First-principles data

compound; case; method; remark; d_min(Se–Sn), q = 0 [angstrom]; Se dopant offset from the lattice site at q = 0 [angstrom]
cassiterite (tin(IV) oxide); Se atom occupying an O lattice site (SeO); r²SCAN; this charge state isn't settled; 2.39; 0.60